{"formula": "Sn3SiO8", "sg": "Immm", "xc": "PBEsol", "formation energy from the elements [eV per atom]": -1.93}
{"formula": "Ni3Fe2(100) surface", "sg": "C2/m", "case": "3.5 Å film", "xc": "r2SCAN", "remark": "doubtful: it includes the strain energy of another functional's geometry", "surface energy σ [J/m2]": 2.36}
{"formula": "NiSnBr6", "sg": "R3", "xc": "SevenNet-0 (machine-learned potential)", "remark": "doubtful: it includes the strain energy of another functional's geometry", "formation energy from the elements [eV per atom]": -0.67}
{"formula": "WTaN2(100) surface", "sg": "Imm2", "case": "7.2 Å film", "xc": "r2SCAN", "mean nearest-neighbour distance [Å]": 2.126, "separation of the film's two opposite outermost atomic planes [Å]": 5.681, "min. internuclear distance [Å]": 2.059}
{"formula": "zinc-blende SnGe", "xc": "PBEsol", "average volume per atom [Å³/atom]": 28.5}
{"formula": "Pb3MgI8", "sg": "P2/m", "xc": "PBEsol+D3", "average volume per atom [Å³/atom]": 38.5}
{"formula": "D022 tantalum trialuminide(100) surface", "case": "3.9 Å film", "xc": "PBE", "workfunction [eV]": 4.27, "experimental value": "TaAl3 (phase not stated): work function = 3 eV (1500 K, approximate)"}
{"formula": "Ga2AlIn3P5As", "sg": "P1", "xc": "SCAN", "remark": "doubtful: it includes the strain energy of another functional's geometry", "enthalpy of mixing ΔH_mix from the Cm end members In3Ga3P5As and In3Al3P5As [meV/atom]": 0.936}
{"formula": "GaB2As3", "sg": "Imm2", "case": "(100) surface, 7.2 Å film", "xc": "PBE+D3", "valence band maximum below the vacuum level [eV]": 5.02}
{"formula": "Li2RhPtGa4", "sg": "R-3m", "xc": "PET-MAD-S 1.6 (machine-learned potential)", "shear modulus (VRH average) [GPa]": 25.94, "Hill Young's modulus EH [GPa]": 71.55, "elastic constant C11 [GPa]": 175.4, "elastic constant C12 [GPa]": 73.44, "elastic constant C13 [GPa]": 48.35, "elastic constant C33 [GPa]": 198.0}
{"formula": "Be2CaGe2", "sg": "Cmme", "case": "nickel incorporated on the beryllium sublattice (Ni_Be) (4-fold site), 1 in 12", "xc": "SevenNet-0 (machine-learned potential)", "ΔE_sub [eV]": -0.98}
{"formula": "galena (lead sulphide)", "sg": "Fm-3m", "case": "gold incorporated on the lead sublattice (Au_Pb), 25% Au", "xc": "PBE", "unit-cell parameter a [Å]": 6.005, "mean dopant–neighbour distance over the 6 closest atoms [Å]": 2.953, "change in cell volume per atom [%]": -0.392}
{"formula": "rock-salt lead(II) selenide(110) surface", "case": "11.0 Å film", "xc": "HSE06", "calculated min. direct gap [eV]": 0.665, "experimental value": "bulk PbSe (rocksalt, Fm-3m): smallest direct gap = 0.29 eV (300 K, direct)"}
{"formula": "Ti2N2ClBr", "sg": "Pmm2", "case": "sheet, 1 layer", "xc": "r²SCAN+rVV10", "cleaving energy [J/m2]": 0.25}
{"formula": "SnSiO4", "sg": "I-4", "xc": "PBEsol", "average volume per atom [Å³/atom]": 17.8}
{"formula": "ZrTiSi2", "sg": "Pmn21", "case": "(100) surface, 7.4 Å film", "xc": "LDA", "workfunction [eV]": 3.98}
{"formula": "ZnMgTe2", "sg": "P-4m2", "xc": "PBE0", "remark": "doubtful: it includes the strain energy of another functional's geometry", "enthalpy of mixing ΔH_mix from the F-43m end members ZnTe and MgTe [meV/atom]": 13.38}
{"formula": "GeSb2Te4 (GST-124)", "sg": "R3m", "case": "ultrathin sheet, 2 layers", "xc": "SCAN", "remark": "doubtful", "EA [eV]": 4.29}
{"formula": "GeSi5", "sg": "Imm2", "xc": "PET-OMat-S (machine-learned potential)", "average volume per atom [Å³/atom]": 20.9}
{"formula": "In2Ga3AlSb2As4", "sg": "Cm", "xc": "r2SCAN", "average distance between As and its 4 nearest neighbours [Å]": 2.544, "average distance between Sb and its 4 nearest neighbours [Å]": 2.679}
{"formula": "orthorhombic LaGaO3", "sg": "Pnma", "case": "(100) surface, 11.0 Å film", "xc": "PET-MAD-S 1.6 (machine-learned potential)", "surface energy σ [J/m2]": 1.35}
{"formula": "Zr3GeSi2N8", "sg": "Pm", "xc": "LDA", "remark": "doubtful", "direction-averaged hole mass mh (harmonic mean) [m_0]": 1.503}
{"formula": "Cs2HI", "sg": "P4/mbm", "xc": "SCAN", "direction-averaged hole mass mh (harmonic mean) [m_0]": 3.663}
{"formula": "3C-carborundum(110) surface", "sg": "F-43m", "case": "10.8 Å film, hydrogen-capped", "xc": "PBE", "γ (relative to bulk and molecular H2) [J/m2]": -0.113}
{"formula": "Cd2SeTe", "sg": "R3m", "case": "neutral Cd vacancy (next to 3 Se and 1 Te), 28-atom cell, from the pure elements", "xc": "vdW-DF", "remark": "doubtful: it includes the strain energy of another functional's geometry", "energy of formation [eV]": 2.26}
{"formula": "ZnO", "sg": "P42/mnm", "case": "neutral Li interstitial, under +3% of biaxial strain in the (001) plane, 32-atom cell, O-rich", "xc": "PBE+D3", "remark": "doubtful: it includes the strain energy of another functional's geometry", "energy of formation [eV]": -0.92}
{"formula": "NbTiCN", "sg": "I-4m2", "xc": "MS2", "remark": "doubtful: it includes the strain energy of another functional's geometry", "enthalpy of mixing ΔH_mix from the P4/mmm end members TiNbN2 and TiNbC2 [meV/atom]": -33.06}
{"formula": "Cd2SSe(11-20) surface", "sg": "P3m1", "case": "6.3 Å film", "xc": "PBEsol", "calculated min. direct gap [eV]": 1.883}
{"formula": "NiRu5(100) surface", "sg": "Pmn2_1", "case": "8.1 Å film", "xc": "r²SCAN+rVV10", "remark": "doubtful: it includes the strain energy of another functional's geometry", "surface energy σ [J/m2]": 3.67}
{"formula": "GeSi2(001) surface", "sg": "C2/m", "case": "10.0 Å film, hydrogen-capped", "xc": "PBE0@PBE", "calculated energy gap [eV]": 2.58}
{"formula": "HfO2 (hafnium dioxide)", "sg": "P-3m1", "case": "ultrathin sheet, 1 layer", "xc": "PBE+D3(BJ)", "formation energy from the elements [eV per atom]": -3.30}
{"formula": "NdB6", "sg": "Pm-3m", "case": "neutral Nd vacancy, 28-atom cell", "xc": "PBEsol", "spin polarization ratio near the Fermi energy [%]": 92.15, "net spin magnetisation per cell [μB]": 9.82, "largest local magnetic moment (spin contribution) [μB]": 3.038}